DFT results

Compound, Symmetry, Case, Functional, Ionization energy [eV]
rhombohedral At₂Pb, "R-3m, #166", "2D sheet, 3 monolayers", TASK, 6.0